Computed values

At the r2SCAN + Boltzmann transport with a constant mean free path level, lanthanum nickel borocarbide in I4/mmm, no. 139 (r2SCAN-optimized geometry) (remark: this method missed its lab check; a component's sign depends on the scattering that is assumed) shows an initial slope dρ_H/dB of the ordinary Hall resistivity for B ∥ a at 295 K (negative if electron-like) of -1.15 ×10⁻¹⁰ m³/C, a low-field ordinary RH (295 K, H ∥ c) of 0.065 ×10⁻¹⁰ m³/C and an orientation-averaged normal Hall coefficient at 295 K (low field, negative for n-type conduction) of -0.745 ×10⁻¹⁰ m³/C.

At the PBEsol + Boltzmann transport with a constant relaxation time level, Hf₅CuPb₃ in P6₃/mcm, no. 193 (r2SCAN-optimized geometry) (remark: the same calculation in r2SCAN missed its lab check on Hall coefficients for a constant mean free path; a component's sign depends on the scattering that is assumed; may not be converged; so anisotropic that a polycrystal's value can lie far from the mean) shows an initial slope dρ_H/dB of the ordinary Hall resistivity for B ∥ a at 295 K (negative if electron-like) of -1.79 ×10⁻¹⁰ m³/C, a low-field ordinary RH (295 K, H ∥ c) of -3.74 ×10⁻¹⁰ m³/C and an orientation-averaged normal Hall coefficient at 295 K (low field, negative for n-type conduction) of -2.44 ×10⁻¹⁰ m³/C.

At the LAK + Boltzmann transport with a constant mean free path level, Au5Sn in R32 (r2SCAN structure) (remark: the same calculation in r2SCAN missed its lab check; the mean Hall coefficient's sign depends on the scattering that is assumed) shows an initial slope dρ_H/dB of the ordinary Hall resistivity for B ∥ a at 295 K (negative if electron-like) of -0.086 ×10⁻¹⁰ m³/C, a low-field ordinary RH (295 K, H ∥ c) of -0.042 ×10⁻¹⁰ m³/C and an orientation-averaged normal Hall coefficient at 295 K (low field, negative for n-type conduction) of -0.071 ×10⁻¹⁰ m³/C.

According to LAK + Boltzmann transport with a constant relaxation time, Zr₂Ni₂Sn in P4/mbm, no. 127 (r2SCAN-optimized geometry) (remark: the same calculation in r2SCAN missed its lab check on Hall coefficients for a constant mean free path; the mean Hall coefficient's sign depends on the scattering that is assumed; so anisotropic that a polycrystal's value can lie far from the mean) has an initial slope dρ_H/dB of the ordinary Hall resistivity for B ∥ a at 295 K (negative if electron-like) of 1.25 ×10⁻¹⁰ m³/C, a low-field ordinary RH (295 K, H ∥ c) of -3.59 ×10⁻¹⁰ m³/C and an orientation-averaged normal Hall coefficient at 295 K (low field, negative for n-type conduction) of -0.366 ×10⁻¹⁰ m³/C.

According to LAK + Boltzmann transport with a constant mean free path, LuNiGe in Pnma, no. 62 (geometry optimized at the r²SCAN level, axis convention b < a < c) (remark: the same calculation in r2SCAN missed its lab check; so anisotropic that a polycrystal's value can lie far from the mean) has an initial slope dρ_H/dB of the ordinary Hall resistivity for B ∥ a at 295 K (negative if electron-like) of 3.88 ×10⁻¹⁰ m³/C, an ordinary Hall effect (OHE) coefficient in a weak b-axis magnetic field at 295 K (negative for electrons) of 1.84 ×10⁻¹⁰ m³/C, a low-field ordinary RH (295 K, H ∥ c) of 2.37 ×10⁻¹⁰ m³/C and an orientation-averaged normal Hall coefficient at 295 K (low field, negative for n-type conduction) of 2.70 ×10⁻¹⁰ m³/C.

At the HSE06 + Boltzmann transport with a constant relaxation time level, C11b Zr₂Pd (r2SCAN-optimized geometry) (remark: the same calculation in r2SCAN missed its lab check on Hall coefficients for a constant mean free path) shows an initial slope dρ_H/dB of the ordinary Hall resistivity for B ∥ a at 295 K (negative if electron-like) of 2.11 ×10⁻¹⁰ m³/C, a low-field ordinary RH (295 K, H ∥ c) of -1.93 ×10⁻¹⁰ m³/C and an orientation-averaged normal Hall coefficient at 295 K (low field, negative for n-type conduction) of 0.765 ×10⁻¹⁰ m³/C.

At the r2SCAN + Boltzmann transport with a constant mean free path level, Ti₂AlC MAX phase (r2SCAN-optimized geometry) (remark: this method missed its lab check; the bands' parts of the mean Hall coefficient nearly cancel, so unequal scattering could change even its sign; so anisotropic that a polycrystal's value can lie far from the mean) shows an initial slope dρ_H/dB of the ordinary Hall resistivity for B ∥ a at 295 K (negative if electron-like) of -2.77 ×10⁻¹⁰ m³/C, a low-field ordinary RH (295 K, H ∥ c) of 2.15 ×10⁻¹⁰ m³/C and an orientation-averaged normal Hall coefficient at 295 K (low field, negative for n-type conduction) of -1.13 ×10⁻¹⁰ m³/C.

At the r2SCAN + Boltzmann transport with a constant relaxation time level, Hf₂Au in I4/mmm, no. 139 (r2SCAN-optimized geometry) (remark: this method missed its lab check on Hall coefficients for a constant mean free path) shows an initial slope dρ_H/dB of the ordinary Hall resistivity for B ∥ a at 295 K (negative if electron-like) of 8.63 ×10⁻¹⁰ m³/C, a low-field ordinary RH (295 K, H ∥ c) of 1.69 ×10⁻¹⁰ m³/C and an orientation-averaged normal Hall coefficient at 295 K (low field, negative for n-type conduction) of 6.32 ×10⁻¹⁰ m³/C.

According to r2SCAN + Boltzmann transport with a constant relaxation time, CsHg in P1̄, no. 2 (relaxed using the r2SCAN functional, a the shortest axis and c the longest) (remark: this method missed its lab check on Hall coefficients for a constant mean free path; the mean Hall coefficient's sign depends on the scattering that is assumed) has an orientation-averaged normal Hall coefficient at 295 K (low field, negative for n-type conduction) of -2.17 ×10⁻¹⁰ m³/C.

At the HSE06 + Boltzmann transport with a constant mean free path level, Ir3Sn7 in Im-3m (r2SCAN structure) (remark: the same calculation in r2SCAN missed its lab check; its Fermi surface is small, so slight doping could change this greatly) shows a low-field Hall coefficient R0 at T = 295 K of 423 ×10⁻¹⁰ m³/C.

At the r2SCAN + Boltzmann transport with a constant mean free path level, YPdZn in Pnma, no. 62 (geometry optimized at the r²SCAN level, axis convention b < a < c) (remark: this method missed its lab check; so anisotropic that a polycrystal's value can lie far from the mean) shows an initial slope dρ_H/dB of the ordinary Hall resistivity for B ∥ a at 295 K (negative if electron-like) of 2.00 ×10⁻¹⁰ m³/C, an ordinary Hall effect (OHE) coefficient in a weak b-axis magnetic field at 295 K (negative for electrons) of 1.72 ×10⁻¹⁰ m³/C, a low-field ordinary RH (295 K, H ∥ c) of 2.54 ×10⁻¹⁰ m³/C and an orientation-averaged normal Hall coefficient at 295 K (low field, negative for n-type conduction) of 2.09 ×10⁻¹⁰ m³/C.

At the LAK + Boltzmann transport with a constant relaxation time level, Al₂Ti in Cmmm, no. 65 (DFT-r2SCAN optimised structure, a0 < c0 < b0) (remark: the same calculation in r2SCAN missed its lab check on Hall coefficients for a constant mean free path) shows an initial slope dρ_H/dB of the ordinary Hall resistivity for B ∥ a at 295 K (negative if electron-like) of -5.91 ×10⁻¹⁰ m³/C, an ordinary Hall effect (OHE) coefficient in a weak b-axis magnetic field at 295 K (negative for electrons) of -2.69 ×10⁻¹⁰ m³/C, a low-field ordinary RH (295 K, H ∥ c) of 0.961 ×10⁻¹⁰ m³/C and an orientation-averaged normal Hall coefficient at 295 K (low field, negative for n-type conduction) of -2.55 ×10⁻¹⁰ m³/C.

At the LAK + Boltzmann transport with a constant mean free path level, 6H-CaAlSi (r2SCAN-optimized geometry) (remark: the same calculation in r2SCAN missed its lab check; the mean Hall coefficient's sign depends on the scattering that is assumed; so anisotropic that a polycrystal's value can lie far from the mean) shows an initial slope dρ_H/dB of the ordinary Hall resistivity for B ∥ a at 295 K (negative if electron-like) of 0.191 ×10⁻¹⁰ m³/C, a low-field ordinary RH (295 K, H ∥ c) of -2.16 ×10⁻¹⁰ m³/C and an orientation-averaged normal Hall coefficient at 295 K (low field, negative for n-type conduction) of -0.593 ×10⁻¹⁰ m³/C.

According to HSE06 + Boltzmann transport with a constant mean free path, Zr₂Ni₁₂P₇ in P6̄, no. 174 (r2SCAN-optimized geometry) (remark: the same calculation in r2SCAN missed its lab check; the mean Hall coefficient's sign depends on the scattering that is assumed; so anisotropic that a polycrystal's value can lie far from the mean) has an initial slope dρ_H/dB of the ordinary Hall resistivity for B ∥ a at 295 K (negative if electron-like) of 2.33 ×10⁻¹⁰ m³/C, a low-field ordinary RH (295 K, H ∥ c) of -16.0 ×10⁻¹⁰ m³/C and an orientation-averaged normal Hall coefficient at 295 K (low field, negative for n-type conduction) of -3.78 ×10⁻¹⁰ m³/C.

According to r2SCAN + Boltzmann transport with a constant relaxation time, ZrPdGe in Pnma (r2SCAN structure, axes b < a < c) (remark: this method missed its lab check on Hall coefficients for a constant mean free path; its Fermi surface is small, so slight doping could change this greatly) has an initial slope dρ_H/dB of the ordinary Hall resistivity for B ∥ a at 295 K (negative if electron-like) of -270 ×10⁻¹⁰ m³/C, an ordinary Hall effect (OHE) coefficient in a weak b-axis magnetic field at 295 K (negative for electrons) of 88.5 ×10⁻¹⁰ m³/C, a low-field ordinary RH (295 K, H ∥ c) of 96.6 ×10⁻¹⁰ m³/C and an orientation-averaged normal Hall coefficient at 295 K (low field, negative for n-type conduction) of -28.3 ×10⁻¹⁰ m³/C.

At the r2SCAN + Boltzmann transport with a constant mean free path level, Au₄Al in P2₁3, no. 198 (r2SCAN-optimized geometry) (remark: this method missed its lab check; the mean Hall coefficient's sign depends on the scattering that is assumed; the bands' parts of the mean Hall coefficient nearly cancel, so unequal scattering could change even its sign) shows a low-field Hall coefficient R0 at T = 295 K of 0.961 ×10⁻¹⁰ m³/C.